a-Ga-Zn-O (cation ratio Ga:Zn = 5:1), O atom (bonded to 3 Ga; 3.09 Å from the defect) at an O vacancy (charge 0; the missing O was bonded to 2 Ga and 1 Zn; nearest metals Ga at 1.6 Å, Ga at 1.6 Å, Zn at 2.3 Å, Ga at 2.9 Å and Ga at 3.2 Å) by LAK on r2SCAN geometries (remark: such values missed their lab check; a learned potential made the glass) → NQCC C_Q for ¹⁷O 5.16 MHz
Al(CH3)2Cl* → Al(CH3)2* + Cl* on NiAl(110) (Al/Ni-terminated) with 3.0 nm⁻² of preadsorbed N,N'-dimethylacetamidinate, 1.64 nm² cell, Me-amd: N,N'-dimethylacetamidinate by rev-vdW-DF2 (remark: this method missed its lab check on clean surfaces' barriers; it binds differently on the clean surface; the clean surface's cell may differ in width) → ΔEa,app (covered − clean), with gas-phase reference states 1.47 eV
wurtzite aluminium nitride, Ca_Al–Zn_Al complex, charge +1, spin 3/2, about Cs symmetry, nucleus: Al with 4 N at 1.85 to 1.95 Å, 1.95 Å from the atom with the most spin, mean of 2 alike by DD-PBE0 on HSE06 geometries (remark: a state with opposed spins is lower; the ground state is unsure) → quadrupole coupling constant CQ(²⁷Al) 10.7 MHz, atomic spin population (Voronoi partitioning) -0.001 electrons
gaseous LaCl2(NEt2), name: dichloro(diethylamido)lanthanum by ωB97X-D3(BJ) → Hirshfeld charge q(La) 0.88 e, q_Hirshfeld per Cl atom -0.36 e, Hirshfeld fragment charge q(NEt2) -0.15 e
NH2O⁻-induced Si–Si bond breaking in water at a Si(OH)2-Si edge position of the H-passivated Si10 cage mimicking Si(100), plus 3 explicit H2O, etchant conc. 1 M, proceeding associatively by LC-ωPBE-D3(BJ)/SMD//B3LYP-D4 (remark: this method missed its lab check; the change with temperature is unreliable) → log10(k_Eyring/s⁻¹) per bond at 80 °C with 1 mol/L etchant 5.5
a-In-Zn-O (cation ratio In:Zn = 1:3), O atom (bonded to 1 In and 3 Zn; 3.19 Å from the defect) at an O vacancy holding one H (charge +1; as H on metal; the missing O was bonded to 4 Zn; nearest metals Zn at 1.9 Å, Zn at 2.0 Å, Zn at 2.0 Å, Zn at 3.0 Å and Zn at 3.5 Å) by LAK on r2SCAN geometries (remark: such values missed their lab check; a learned potential made the glass) → NQCC C_Q for ¹⁷O 2.22 MHz
the gas-phase protolysis NbBr5 + (CH3)2NNH2 → Nb(CH3N(CH3)NH)Br4 + HBr by ωB97M-V//ωB97X-D3(BJ) (remark: this method missed its lab check on activation energies) → enthalpy barrier at 298 K with respect to the free reactants on the singlet potential energy surface -18.8 kJ mol⁻¹
cubic BN (F-43m) with Se/(Se+N) = 1.56% (1.3×10²¹ cm⁻³), neutral dopants arranged periodically, fixed undoped r2SCAN cell, without spin-orbit interaction by LAK on r2SCAN geometries (remark: the same calculation in HSE06 missed its lab check) → EF relative to the VB edge 5.716 eV, optical m* for n-type carriers 0.433 mₑ, bare plasma frequency ωp 2.06 eV
second transition state in the aqueous oxidation of the Si-C bond of Si(OH)2F-CH2SiH3 (a cluster model of SiC or SiCO) by HO2⁻, 3 further explicit waters, etchant at 1 mol/L, multistep oxidation; at this point: C-O forms, Si-C breaks, O-O breaks and H transfer by B3LYP-D4/C-PCM → Si–C distance to the leaving group 2.132 Å, magnitude of the imaginary vibrational frequency 529 cm-1
alpha-quartz silicon(IV) oxide in P3221, Al_Si–Zr_Si complex, charge 0, spin 1/2, about C1 symmetry, nucleus: Si with 4 O at 1.60 to 1.62 Å, 5.45 Å from the atom with the most spin by DD-PBE0 on HSE06 geometries (remark: HSE06, which gave the structure, may spread the hole too far; the isotropic part lacks core polarization) → ²⁹Si isotropic hf coupling (Axx + Ayy + Azz)/3 0.33 MHz, ²⁹Si anisotropic HFCC A_aniso (A∥ = A_iso + 2A_aniso) -0.15 MHz
amorphous mixed oxide of indium, gallium and zinc in the atomic proportions 5:1:3, O atom (bonded to 2 In and 1 Zn; 2.91 Å from the defect) at an O vacancy holding two H (charge 0; as two H on metals; the missing O was bonded to 2 In, 1 Ga and 1 Zn; nearest metals Zn at 2.1 Å, Ga at 2.1 Å, In at 2.2 Å, In at 2.3 Å and In at 3.4 Å) by r²SCAN (remark: not checked against measurements; a learned potential made the glass; with the core hole its sign may differ) → initial-state ΔBE(O 1s) vs. the O mean in the defect-free film -0.45 eV, initial-state O 1s core-level shift (CLS) from the same atom's binding energy in the pristine structure 0.00 eV
zinc-blende gallium monoarsenide, N_As–H_i complex, total magnetic moment 0 μB for q = +1 and 1 μB for q = 0 by HSE06 + one-dimensional multiphonon theory (remark: such values missed their lab check badly, and real capture can be far faster) → direct nonradiative multiphonon electron capture cross section at room temperature, initial charge state +1 5.5e-13 cm², direct nonradiative multiphonon electron capture cross section at T = 150 K, initial charge state +1 1.4e-12 cm², direct nonradiative multiphonon electron capture cross section at T = 450 K, initial charge state +1 3.2e-13 cm², electron capture coefficient Cn at room temperature by direct multiphonon capture, initial charge state +1 2.6e-05 cm³/s, apparent activation energy for thermally activated electron capture, from σn(T) near 300 K, capture at charge +1 -0.04 eV, hole-capture cross section of the 0 charge state at room temperature, direct multiphonon process 3.5e-18 cm²
theta-Al2O3 in C2/m, Mg on Al's site next to interstitial H, charge -1, spin 1/2, on the Al site with 6 O at a mean 1.93 Å, about C1 symmetry by r2SCAN on HSE06 geometries (remark: this charge is never the stable one) → total spin population on the Al atoms 0.09 electrons, total spin population on the H atoms 0.50 electrons, total spin population on the Mg atoms 0.00 electrons, total spin population on the O atoms 0.41 electrons
cadmium(II) telluride in F-43m, under uniaxial tension along [221], all other stress components relaxed by r²SCAN → minimum Cd–Te distance at maximum stress among atoms that are neighbors in the unstrained crystal 2.82 Å, maximum Cd–Te bond length at peak stress (bonds as defined in the unstrained crystal) 3.10 Å
reaction Hf(HN(CH3)2)CpN* → HfCpN* + HN(CH3)2* on Hf/N-terminated HfN(100) by r2SCAN+rVV10//rev-vdW-DF2 (remark: the same calculation in rev-vdW-DF2 missed its lab check) → activation energy from the adsorbed reactant 0.39 eV
the aqueous cleavage of the Si-Si bond of SiH2(SiH3)-SiH3 (a cluster model of silicon) by HF2⁻, 1 further explicit water, etchant at 1 mol/L, associative path by ωB97M-V/C-PCM//B3LYP-D4 (remark: this method missed its lab check; with so few waters the barrier may be far off) → ΔG‡ at 25 °C (maximum rise in G from the reactants or any prior minimum) 105.7 kJ mol⁻¹, log10(k_Eyring/s⁻¹) per bond at 25 °C with 1 mol/L etchant -5.7
single oxygen vacancy near the interface between (100)-oriented orthorhombic HfO2 and the amorphous SiO2 beneath it, 5.0 Å into the amorphous SiO2 from interface 1, total charge 0, reaction: Si-Si + a free H atom → Si• + H-Si, or a bridge of H by LC-ωPBE + transition-state theory with a kT/h prefactor (remark: one path at one site in one model; an end point may not be fully relaxed; may include a change elsewhere in the stack; more than one step, with one saddle converged; the path dips below its end; not checked against measurements) → log10(k_rev/s⁻¹) with zero-point energy correction at 125 °C -1.1, log10(k_rev/s⁻¹) with zero-point energy correction at 400 °C 4.9
the transition state for diffusion of N into the Al-terminated Al3Ta(110) surface, the most weakly bound atom of an adsorbed layer of 4.3 N atoms/nm² (3 per cell), with the others left on the surface, between its most stable site on the surface and that up to 2.15 Å deep by rev-vdW-DF2 → Δr_max of the host atoms (due to all N in the cell) 1.47 Å, elastic energy stored in the cell's host lattice by all its nitrogen atoms 2.84 eV
hydrolytic cleavage of the silicon–oxygen bond of the SiO2 model compound Si(OH)2F-OSiH3 by H2O in an aqueous medium, associative pathway in pure water, 2 extra explicit H2O by ωB97M-V/SMD//B3LYP-D4 (remark: this method missed its lab check; in ωB97M-V/SMD it lies below a neighboring minimum, so is no barrier from that side) → ΔG‡(TS2, H transfer) measured from the separated reactants at 25 °C 57.7 kJ mol⁻¹, relative Gibbs energy of the third transition state (hydrogen transfer, 25 °C, separated reactants = 0) 56.5 kJ mol⁻¹
c-elemental silicon, N_Si–Se_Si complex, charge 0, spin 1/2, about C3v symmetry, nucleus: Si with 4 Si at 2.36 Å, 5.88 Å from the atom with the most spin, mean of 6 alike by HSE06 (remark: the cell is far too small for this state; sensitive to the k-mesh; the isotropic part lacks core polarization) → ²⁹Si isotropic hf coupling (Axx + Ayy + Azz)/3 -15.7 MHz, ²⁹Si anisotropic HFCC A_aniso (A∥ = A_iso + 2A_aniso) -0.40 MHz
single silver atom on the (100) face of aluminum by transition-state theory on RPBE with r2SCAN+rVV10's prefactor (remark: the same calculation in r2SCAN+rVV10 missed its lab check on barriers; the prefactor is assumed, and may be tenfold off) → exchange rate per path with a surface atom at 25 °C 26000 s⁻¹, exchange rate per path with a surface atom at 100 °C 1.1e+06 s⁻¹, exchange rate per path with a surface atom at 250 °C 7.6e+07 s⁻¹, exchange rate per path with a surface atom at 400 °C 8.1e+08 s⁻¹
gaseous TeH(NiPr2), name: (diisopropylamido)hydridotellurium by G0W0@ωB97X-D3(BJ)//ωB97X-D3(BJ) (remark: not checked against measurements) → binding energy of occupied level 2, counted from the highest, with levels of like energy grouped 8.3 eV, binding energy of occupied level 3, counted from the highest, with levels of like energy grouped 10.8 eV, binding energy of occupied level 4, counted from the highest, with levels of like energy grouped 11.6 eV, binding energy of occupied level 5, counted from the highest, with levels of like energy grouped 12.0 eV, binding energy of occupied level 6, counted from the highest, with levels of like energy grouped 12.1 eV, binding energy of occupied level 7, counted from the highest, with levels of like energy grouped 12.6 eV
CH3O adsorbed on Mo(110) precovered with 8.0 O per nm², 1.12 nm² cell by r2SCAN+rVV10//rev-vdW-DF2 (remark: the same calculation in rev-vdW-DF2 missed its lab check on clean surfaces) → energy of formation from CH4(g), H2O(g) and H2(g) -0.58 eV, ΔE_ads relative to the clean surface (positive = weaker adsorption) -0.01 eV
MgZnO2 (Pmc21) with Ta on 6.25% of the Mg sites (1.3×10²¹ cm⁻³), ordered alloy, periodic array of neutral dopants, at the undoped r2SCAN lattice, site symmetry 1, no spin-orbit coupling by r²SCAN (remark: the same calculation in HSE06 missed its lab check; another form is close in energy, and other methods may prefer it) → calculated band gap change of the undoped host at the same electron concentration in a jellium background -0.030 eV, increase in the absorption threshold energy on adding the same number of electrons to the undoped host in jellium 1.085 eV, electron effective mass from the plasma frequency (undoped host in jellium, same n) 0.505 mₑ, bare plasma frequency ωp of the dopant-free host with equally many electrons in jellium 1.90 eV
unpassivated germanium (100) in the p(2×2) tilted-dimer structure, surface Ge atom (bonded to 3 Ge, and to Si of the adsorbate; 0.4 Å below the adsorbate-free surface's top heavy atom) beside reacted SiH3Cl (split into SiH3 (on Ge) and Cl (on Ge)), θ = 0.78 nm⁻² by r2SCAN ΔSCF on r2SCAN+rVV10 geometries (remark: its lab check passed, but had no case like this; a 3p hole stands in for the 3d one; other products may be lower) → Ge 3d5/2 BE (vs. E_vac of the adsorbate-free surface, one-point calibration to experiment) 33.83 eV, binding energy offset of the germanium 3d5/2 photoemission peak from the substrate's own peak 0.03 eV, initial-state contribution to the Ge 3d5/2 core-level shift relative to the substrate peak -0.07 eV, final-state contribution to the Ge 3d5/2 core-level shift relative to the substrate peak 0.10 eV
homogeneous gas reaction in which SiH3N(CH3)2 and SnCl4 swap ligands to yield SiH2ClN(CH3)2 and SnHCl3 by ωB97X-D3(BJ) → r(Si–Cl) for the bond formed in the first product 2.07 Å, Mayer bond order (MBO) of the newly formed Si–Cl bond in the first product 1.11, charge on Si in the first product from Hirshfeld population analysis 0.36 e, length of the new tin–hydrogen bond in the second reaction product 1.69 Å, Sn-H Mayer BO (bond formed, product 2) 0.91, Sn Hirshfeld charge (product 2) 0.55 e
O vacancy with added 2 H near the interface of SiO2 on Si(001) (model 2), at a depth of 0.2 Å in amorphous SiO2 from interface 1 by HSE06 (remark: one site in one model; not checked against measurements) → passivation energy E_pass vs. molecular H2 (EF = Ev + Eg/2 of Si, exothermic if negative) -1.12 eV
sphalerite (zinc monosulfide), Cr_Zn, total magnetic moment 4 μB for q = 0 and 5 μB for q = -1 by DD-r2SCAN → (1-/0) CTL above the VBM 2.92 eV, (1-/0) CTL below the CBM 1.02 eV [experiment: ZnS (phase not stated): defect level above the valence band 2.78 eV (for Cr, single acceptor (0/-), optical value)]
reaction SiH4* → SiH3* + H* on Si-terminated PtSi(011) (axes b < a < c) precovered with 3.8 CH3 per nm², 1.58 nm² surface supercell by rev-vdW-DF2 (remark: not checked against measurements) → reaction energy E_rxn, non-interacting separate adsorbates -1.24 eV
amorphous mixed oxide of indium, gallium and zinc in the atomic proportions 2:3:1, O atom (of a hydroxyl; neighbours Ga at 1.93 Å (which has 4 O), Ga at 2.17 Å (5 O); H at 0.971 Å; 0.97 Å from the defect) at interstitial H (charge +1; as a hydroxyl; nearest metals Ga at 2.4 Å, Ga at 2.7 Å, Ga at 2.7 Å, Ga at 3.4 Å and In at 3.5 Å), spectral broadening 1 eV, measured ZnO peak used as the energy calibration standard by LAK with a full core hole on r2SCAN geometries (remark: not checked against measurements; a learned potential made the glass) → peak absorption cross section at the oxygen K edge (1st peak out of 3) 1.74 Mb, σ_abs at O K-edge peak 2 of 3 0.80 Mb, O K-edge absorption cross section at the 3rd of 3 peaks 0.42 Mb
tetrakis(dimethylamino)tin(IV) adsorbed on clean tantalum(110), coverage 0.81 per nm², reacted: split into SnC6H18N3 (on Ta), C2H4N (on Ta) and 2 × H (on Ta), 1 Sn-N and 2 C-H bonds opened by r2SCAN+rVV10 → non-local van der Waals contribution to the adsorption energy -1.23 eV
titanium(III) nitride in Fm-3m, ordered alloy with iron at a site fraction x = 1/8 on the titanium sublattice, neutral Ti7FeN8 cell of symmetry Fm-3m, in tension along [100], other stresses relaxed by RPBE → true stress at 1% tensile strain 4.03 GPa, true stress at 2.5% tensile strain 9.29 GPa, true stress at 5% tensile strain 16.2 GPa, true stress at 7.5% tensile strain 21.2 GPa, true stress at 10% tensile strain 24.4 GPa, true stress at 12.5% tensile strain 26.0 GPa